At the level of a mean-field microkinetic model on optB88-vdW//rev-vdW-DF2 (worse than guessing on published processes), thermal ALD of ruthenium on (10-11)-oriented ruthenium by sequential exposure to Ru(acac)2(CO)2 and H2O (doses: 10 Pa for 2 s then 100 Pa for 10 s, with 5 s purges, acac: acetylacetonate) (remark: this model missed its lab check; the precursor already loosens a ligand as it lands; the model has no sink for the precursor's carbon, so any that stays limits growth; no growth of Ru, with solid C favoured; that may be false, as this functional puts deposition too far uphill) shows a net Ru growth per cycle (100 °C) of 0.00 atoms/nm².